We ran DFT (r2SCAN) on ZnPt8Ba3 (space group R3m) and found that its ρλ along the worst axis is 23.0 ×10⁻¹⁶ Ω m². We ran DFT (r2SCAN) on Sn3GaPt2Ca2 (space group Cm) and found that its shear modulus is 35.0 GPa, its Young's modulus of elasticity is 90.3 GPa, its Poisson ratio (ν) is 0.29, its calculated density is 8.48 g/cc, its bulk modulus (K) is 66.9 GPa and its A_U is 1.1.